First-principles data

| Crystal | System | Method | Remark | Highest Hirshfeld spin population on one isopropylcyclopentadienyl ligand | Hirshfeld spin population ρ_spin of each single-atom H substituent on the central Mo |
|---|---|---|---|---|---|
| gaseous Mo(iPrCp)2H2⁻ | doublet, anion of: dihydridobis(isopropylcyclopentadienyl)molybdenum | ωB97X-D3(BJ) | the ion is at best metastable | 0.17 | 0 |